Calculated properties

alpha-beryllium monoxide, strontium replacing beryllium (Sr_Be) by r2SCAN → minimum Sr–O interatomic distance in charge state +1 2.14 Å, off-centre displacement of the Sr atom at charge +1 0.11 Å, minimum Sr–O interatomic distance in charge state -2 2.14 Å, off-centre displacement of the Sr atom at charge -2 0.07 Å
ceria (CeO2) in Fm-3m, Sr on Ce's site by DD-RSH-CAM → minimum Sr–O interatomic distance in charge state +2 2.44 Å, off-centre displacement of the Sr atom at charge +2 0.00 Å, minimum Sr–O interatomic distance in charge state 0 2.46 Å, off-centre displacement of the Sr atom at charge 0 0.05 Å, minimum Sr–O interatomic distance in charge state -2 2.52 Å, off-centre displacement of the Sr atom at charge -2 0.00 Å